DFT results

| formula | space group | system | theory | remark | result |
|---|---|---|---|---|---|
| gaseous SO(OH)⁻ | - | singlet, anion of: hydroxooxosulfur | ωB97X-D3(BJ) | - | harmonic wavenumber (mode 1 of 6 in ascending order) 302 cm-1; harmonic wavenumber (mode 2 of 6 in ascending order) 427 cm-1; harmonic wavenumber (mode 3 of 6 in ascending order) 641 cm-1; harmonic wavenumber (mode 4 of 6 in ascending order) 1008 cm-1; harmonic wavenumber (mode 5 of 6 in ascending order) 1090 cm-1; harmonic wavenumber (mode 6 of 6 in ascending order) 3826 cm-1 |
| otherwise H-covered Si(110) | - | band of the bend of SiH bonded to Si (mixed with the bend of SiH bonded to three Si; one mode per cell) at the reacting site after the step SiH2Cl* → SiH* + HCl(g) (at two bonded surface atoms (Si-SiH2Cl and Si-H)), 1.3 nm² cell | rev-vdW-DF2 | the product may have lower forms | harmonic wavenumber 605 cm-1 |
| wurtzite ZnO | P63mc | N on O's site next to interstitial H, charge 0, Cs symmetry, local vibrational mode: the 3rd highest of 3, a bend or wag of H across its bond to N | r²SCAN | - | harmonic wavenumber 770 cm-1; harmonic wavenumber (¹⁵N in place of ¹⁴N at the defect's N) 769 cm-1 |
| α-cristobalite SiO2(101) with 4.9 single silanols per nm² | - | gain peak (mostly the scissor of CH2 bonded to two C) in the infrared difference spectrum (after less before, reacting groups only, field normal to the surface, 20 cm-1 line width) of the step O-H* + Ru(EtCp)(dmpd) → O-Ru(EtCp)* + Hdmpd (dmpd = 2,4-dimethylpentadienyl), 1.6 nm² cell | r2SCAN+rVV10 | such values missed their lab check in r2SCAN+rVV10; the product may have lower forms | harmonic wavenumber 1458 cm-1 |
| zinc blende gallium(III) arsenide | F-43m, no. 216 | (Si(Ga)–H(i)) defect complex, charge 0, C3v symmetry, local vibrational mode: the 3rd highest of 3, 2-fold degenerate | HSE06 at r2SCAN's lattice | - | harmonic wavenumber (64-site cell, one k-point) 405 cm-1 |
| 4H-carborundum | - | (F(C)–P(Si)) defect complex, 4H polytype, charge 0, C1 symmetry, local vibrational mode: the only one, mostly of atoms other than the defect's F and P, in a phonon gap | HSE06 at r2SCAN's lattice | its lab check passed, but had no case like this | harmonic wavenumber 724 cm-1 |
| hydroxylated m-HfO2(-111) surface (OH coverage: 2.3 nm⁻² terminal, 2.3 nm⁻² bridging) | - | band of the bend of OH bonded to two Hf (the higher in wavenumber of 2 such; 3 modes per cell), cell area 1.3 nm² | rev-vdW-DF2 | such values missed their lab check in r2SCAN+rVV10 | harmonic wavenumber (intensity-weighted mean) 1079 cm-1 |
| OH-terminated α-Al2O3(0001) with 15.3 bridging OH nm⁻² | - | band of the O-H stretch of OH bonded to two Al (the higher in wavenumber of 2 such; 3 modes per cell) at the reacting site before the step O-H* + SiCl4 → O-SiCl3* + HCl, cell area 1.4 nm² | rev-vdW-DF2 | such values missed their lab check in r2SCAN+rVV10 | harmonic wavenumber (intensity-weighted mean) 3732 cm-1 |
| OH-terminated monoclinic ZrO2(-111) (4.5 bridging OH nm⁻²) | - | band of the Si-O stretch of O bonded to Si and two Zr (mixed with the skeletal bend at Si bonded to three C and O; one mode per cell) at the reacting site after the step O-H* + SiMe3(NMe2) → O-SiMe3* + HNMe2, cell area 1.3 nm² | GGA-PBEsol | such values missed their lab check in r2SCAN+rVV10; the product may have lower forms | harmonic wavenumber 867 cm-1 |
| wurtzite GaN | P63mc | B on Ga's site next to F on N's site, charge 0, C3v symmetry, local vibrational mode: the highest of 5 | PBEsol at r2SCAN's lattice | - | harmonic wavenumber 905 cm-1 |
| Mo(110), with half a layer of O in threefold hollows (2×1) | - | band of the antisymmetric Mo-O stretch of O bonded to three Mo (the higher in wavenumber of 2 such; 8 modes per cell), 1.1 nm² cell | rev-vdW-DF2 | such values missed their lab check in r2SCAN+rVV10 | harmonic wavenumber (intensity-weighted mean) 437 cm-1 |
| β-trisilicon tetranitride | P63/m, no. 176 | (C(N)–C(Si)) defect complex, charge +2, C1 but nearly Cs symmetry, local vibrational mode: the highest of 3, shared by the defect's C and C | RPBE at r2SCAN's lattice | - | harmonic wavenumber 1332 cm-1 |
| beta-Ga2O3 | C2/m | N on O's site next to interstitial H, charge 0, at a 3-fold site of O, Cs symmetry, local vibrational mode: the highest of 3, mainly a stretch of N-H | RPBE at r2SCAN's lattice | - | harmonic wavenumber 3144 cm-1 |
| hydroxylated MgO(111), with 13.1 bridging OH per nm² | - | band of the umbrella of CH3 bonded to Si (3 modes per cell) at the reacting site after the step O-H* + SiMe3(NMe2) → O-SiMe3* + HNMe2, cell area 0.9 nm² | r2SCAN+rVV10 | such values missed their lab check in r2SCAN+rVV10; the product may have lower forms | harmonic wavenumber (intensity-weighted mean) 1248 cm-1; harmonic wavenumber with D in place of H 992 cm-1 |
| zinc blende indium(III) phosphide | F-43m, no. 216 | (N(P)–V(P)) defect complex, charge +3, Cs symmetry, local vibrational mode: the highest of 3, mainly a stretch of In-N | RPBE at r2SCAN's lattice | - | harmonic wavenumber (64-site cell, one k-point) 493 cm-1 |
| cubic Y2O3 | Ia-3 | Al on Y's site next to a vacancy of Y, charge -3, C1 symmetry, local vibrational mode: the highest of 2 found about its light atoms, mainly a stretch of O-Al | RPBE at r2SCAN's lattice | its lab check passed, but had no case like this | harmonic wavenumber 724 cm-1 |